DFT results

compound & system & theory & remark & result \\
\hline
low-cristobalite SiO$_{2}$(101) (single-silanol coverage: 4.9 nm⁻²) & band of the Si-O stretch of O bonded to Hf and Si (mixed with the Hf-O stretch of O bonded to Hf and Si; one mode per cell) at the reacting site before the step O-HfCl3* + Me2NNH2 → O-HfCl2(NHNMe2)* + HCl (earlier: HfCl4 binds at O-H and loses Cl as HCl), lateral cell size 1.6 nm² & rev-vdW-DF2 & - & avg. bond length (stretching bonds) 1.631 angstrom \\
Ge(100)-(2×1), with one SH and one H on each dimer, and every SH on the same side of the row & band of the S-H stretch of SH bonded to Ge (one mode per cell), 1.3 nm² cell & DFT-PBEsol & - & avg. bond length (stretching bonds) 1.358 angstrom \\
Ru(0001) (clean) & band of the antisymmetric W-C stretch of C bonded to O and W (one mode per cell) at the reacting site after the step W(CO)6 → W(CO)5* + CO*, lateral cell size 1.0 nm² & DFT-PBEsol & the product may have lower forms & avg. bond length (stretching bonds) 2.024 angstrom \\
bare Co(0001) & band of the antisymmetric Co-O stretch of O bonded to three Co and Mo (one mode per cell) at the reacting site after the step MoOCl4 → MoOCl3* + Cl*, 0.8 nm² cell & r2SCAN+rVV10 & the product may have lower forms & avg. bond length (stretching bonds) 1.958 angstrom; Cartesian spring constant between the bonded atoms along the internuclear axis 6.0 eV/Å² \\
a-InGaZnO$_{4}$ with 6.9 surface OH sites per nm² & band of the Ga-O stretch of OH bonded to Ga and Ti (one mode per cell) at the reacting site after the step O-H* + TiCl4 → O-TiCl3* + HCl, lateral cell size 1.2 nm² & rev-vdW-DF2 & one small patch, and a learned potential made the glass; the product may have lower forms & avg. bond length (stretching bonds) 1.961 angstrom \\
otherwise bare Si(001)-2×1 & band of the antisymmetric Si-H stretch of SiH2 bonded to two Ge (one mode per cell) at the reacting site before the step SiH2* → SiH* + H* (bridging neighbouring atoms of two dimers in one row (Ge and Ge)), lateral cell size 2.4 nm² & rev-vdW-DF2 & - & avg. bond length (stretching bonds) 1.503 angstrom \\
bare W(110) & band of the C-O stretch of O bonded to C and W (one mode per cell) at the reacting site after the step Mo(CO)6 → Mo(CO)5* + CO*, 1.1 nm² cell & DFT-PBEsol & the product may have lower forms & avg. bond length (stretching bonds) 1.316 angstrom \\
β-Si$_{3}$N$_{4}$(0001) with 6.0 NH$_{2}$/nm² and 6.0 NH/nm² & band of the antisymmetric N-H stretch of weakly hydrogen-bonded NH2 bonded to Si (the higher in wavenumber of 2 such; one mode per cell) at the reacting site after the step N-H* + HfI4 → N-HfI3* + HI, lateral cell size 1.5 nm² & r2SCAN+rVV10 & the product may have lower forms & avg. bond length (stretching bonds) 1.008 angstrom; Cartesian spring constant between the bonded atoms along the internuclear axis 42.8 eV/Å²; H···N H-bond distance 2.30 angstrom \\
Mo(110) (clean) & band of the Si-Cl stretch of Cl bonded to Si (mixed with the symmetric Mo-Si stretch of Si bonded to Cl and three Mo; one mode per cell) at the reacting site after the step SiH2Cl2 → SiH2Cl* + Cl*, lateral cell size 1.1 nm² & DFT-PBEsol & the product may have lower forms & avg. bond length (stretching bonds) 2.060 angstrom \\
chlorinated α-Al2O3(0001), with 5.1 terminal Cl and 5.1 bridging OH per nm² & band of the antisymmetric Al-O stretch of OH bonded to three Al (7 modes per cell), lateral cell size 1.4 nm² & r2SCAN+rVV10 & - & avg. bond length (stretching bonds) 1.842 angstrom; Cartesian spring constant between the bonded atoms along the internuclear axis 8.9 eV/Å² \\
ZnS(110) (B3 structure) with a partially dissociated H$_{2}$S layer (1:1 with surface Zn, one-third present as SH + H) & band of the less bonded S-H stretch of hydrogen-bonded SH2 bonded to Zn (one mode per cell), lateral cell size 1.2 nm² & r2SCAN+rVV10 & - & avg. bond length (stretching bonds) 1.363 angstrom; Cartesian spring constant between the bonded atoms along the internuclear axis 21.0 eV/Å²; H···S H-bond distance 2.53 angstrom \\